DFT results

[EAM (force field)] Ag7Cu (P4/mmm), +2% biaxial strain in the (110) plane: E(ε) − E(0) = 3.070 meV per atom, half-trace of the in-plane stress tensor (compression negative) = 1.407 GPa
[PET-OMAD-S (machine-learned potential)] Mo3GeSi5 (I4mm), +1% biaxial strain in the (110) plane: E(ε) − E(0) = 4.038 meV per atom, half-trace of the in-plane stress tensor (compression negative) = 4.637 GPa
[GFN1-xTB (tight binding)] RhCu7 (Fm-3m), +1% biaxial strain in the (001) plane: E(ε) − E(0) = 0.626 meV per atom, half-trace of the in-plane stress tensor (compression negative) = 0.643 GPa
[r2SCAN] Ga7N3As3Sb (Imm2), +2% uniaxial strain along [100] (remark: doubtful): E(ε) − E(0) = 2.663 meV per atom